Simulation summary

compound, symmetry, case, functional, remark, net μ_spin per cell [μB], maximum site-projected spin moment [μB]
MnWO4 (manganese tungstate), Cmcm, "H_i^{×} center, 36-atom cell", GGA-PBEsol, not the ground state, 29, 4.155